First-principles data

Calculations on an isolated 0.67 nm thick (110) slab of cubic rhodium metal (space group #225) (slab of 5 atomic layers, ordered O adlayer (9.8 atoms/nm²) on the top surface, 300 K, transport along [1-10]) with r2SCAN (remark: not checked against measurements; magnetic here, unlike the bulk, perhaps spuriously; functionals differ widely on its moments) yield a ballistic conductance per unit width at E − E<sub>F</sub> = -0.2 eV of 13.1 G₀/nm, a ballistic conductance per unit width at E − E<sub>F</sub> = -0.1 eV of 12.1 G₀/nm, a ballistic conductance per unit width at E − E<sub>F</sub> = +0.1 eV of 11.2 G₀/nm and a ballistic conductance per unit width at E − E<sub>F</sub> = +0.2 eV of 11.1 G₀/nm.

Calculations on an isolated 1.71 nm thick (0001) slab of hexagonal ruthenium metal (space group #194) (slab of 8 atomic layers, ordered H adlayer (7.9 atoms/nm²) on the top surface, 300 K, transport along [1-100]) with r2SCAN (remark: not checked against measurements) yield a Sharvin conductance per unit width of 31.4 G₀/nm, a G<sub>ballistic</sub>/A of 1.43 ×10¹⁵ S/m², a ballistic conductance per unit area normalised by its bulk value of 1.01, a conductivity ratio σ/σ<sub>bulk</sub> assuming equal, constant relaxation times of 0.811 and a ballistic conductance relative to the clean film along the same crystal direction of 0.953.

Calculations on an isolated 1.04 nm thick (100) slab of cubic ruthenium aluminide (space group #221) (thickness 7 atomic layers, two Al-terminated surfaces, T = 300 K, I ∥ [011]) with PBEsol on rescaled r2SCAN geometries (remark: not checked against measurements) yield a ballistic conductance per unit width at E − E<sub>F</sub> = -0.2 eV of 14.4 G₀/nm, a ballistic conductance per unit width at E − E<sub>F</sub> = -0.1 eV of 13.0 G₀/nm, a ballistic conductance per unit width at E − E<sub>F</sub> = +0.1 eV of 8.62 G₀/nm and a ballistic conductance per unit width at E − E<sub>F</sub> = +0.2 eV of 8.12 G₀/nm.